Computed values

formula & space group & system & method & result \\
\hline
Hf1 Nb1 P2 & P$\bar{6}$m2, #187 & - & GGA-PBEsol & volume per atom 16.7 Å3/atom \\
layered lithium cobalt oxide & - & uniaxially strained by +3% along [0001] & GGA-PBEsol & mean transverse normal strain -0.432 % \\